Simulation summary

[DFT-r2SCAN] sodium nitride (Na3N) (No. 191), +3.38% [0001]/[1-100] shear strain (remark: doubtful): density of states within about 0.2 eV of the Fermi level = 0.071 states/eV per atom
[DFT-PBE] BiPb5 (No. 155): density of states within about 0.2 eV of the Fermi level = 0.528 states/eV per atom